Calculated properties

Q: What does HSE give for SnAl2GaRhSc3Ge in #44 (remark: doubtful: it includes the strain energy of another functional's geometry)?
A: The E_form is -0.87 eV per atom.